Computed values

Calculations on a neutral P atom on N's site in InN(0001)-(2×2)-In_ad, clean surface (1.30 nm² cell) with r2SCAN+rVV10 (remark: this method missed its lab check; its electronic state is in doubt) yield a subsurface segregation energy from layer 6 to layer 2, negative if favored of -0.70 eV.

With ωB97M-V//r2SCAN+rVV10, we obtain for a neutral Pb atom on Ge's site in chlorine-terminated Ge(110) surface (1.36 nm² cell) (remark: r2SCAN+rVV10 missed its lab check; includes the strain of a crowded layer) a subsurface segregation energy from layer 6 to layer 2, negative if favored of -0.08 eV, an E(layer 3) − E(layer 6) of -0.07 eV and an E_seg, 6th → 4th layer (negative if favorable) of -0.04 eV.